1. CuZn (110) deposited on silica (0001) (quartz type): r²SCAN+rVV10 spacing 3.17 Å
2. copper (111) deposited on rhombohedral perovskite-structured lanthanum aluminate (10−14): r²SCAN+rVV10 spacing 2.00 Å
3. cubic antiperovskite Na3OCl (100) deposited on tetragonal InGaSb2 (100) [zincblende (110)], coincidence cell 4: r²SCAN+rVV10 with HSE06 band edges valence offset (film less substrate) -2.60 eV, conduction offset (film less substrate) 0.945 eV
4. fcc nickel (100) deposited on monoclinic hafnium trisulfide (001), coincidence cell 2: r²SCAN+rVV10 with HSE06 band edges (remark: this method failed a lab check: a barrier's change between two metals on one substrate) electron barrier 0.247 eV, hole barrier 1.69 eV